monoclinic V4Ba3O13 (space group C2/c, #15) was studied in r²SCAN+U, where its shear modulus equals 15 GPa and its Young's modulus equals 41 GPa. rhombohedral Ba2SrP2O8 (space group R-3m, #166) was studied in r²SCAN, where its net moment equals 0.00 μB/atom. La2O2Te (space group I4/mmm) (gap: HSE06, wavelength: 589, thickness: 500) was studied in r²SCAN with independent particles and HSE06's gap, at long wavelengths, where its long-wave refractive index by independent particles equals 2.44 and its long-wave birefringence by independent particles equals 0.136. Within r²SCAN, tetragonal Ir2LaGe2 (space group P4/nmm, #129) is found to have a bulk modulus of 162 GPa.